First-principles data

formula	symmetry	system	theory	remark	result
1T-SnSSe	-	at 1.5 GPa	PBE+D3(BJ)	doubtful	ε∞ (isotropic average) 11.33
Na3SbS4	I-43m	-	r2SCAN meta-GGA	-	enthalpy of formation -0.95 eV/atom
Ni3Ag3Sn2	Pmm2	-	r2SCAN meta-GGA	-	electronic DOS in a window of about ±0.2 eV centered on the Fermi energy 0.560 states/eV per atom
Ga2SSeTe	-	sheet	DFT (PBEsol)	-	average distance from each atom to its closest neighbor 2.530 Å; out-of-plane distance between the outermost atoms 6.406 Å; lattice parameter a 3.688 Å; first-shell ⟨d⟩ at the Ga site 2.597 Å
HfTiO4	P4/nbm	(001) in-plane biaxial strain of -2.4%, no out-of-plane cell relaxation	DFT (PBEsol)	-	mean biaxial stress (tension positive) -14.38 GPa
HfZr3C4	C2/m	+1.5% (010) biaxial strain	DFT (PBE)	-	cell volume per atom 13.2 Å3/atom
In2Al5	R-3m	-	PET-OMAD-S (machine-learned potential)	-	cell volume per atom 19.0 Å3/atom
CoNiCuAl3	Cmcm	at 6 GPa	DFT (PBEsol)	-	cell volume per atom 11.7 Å3/atom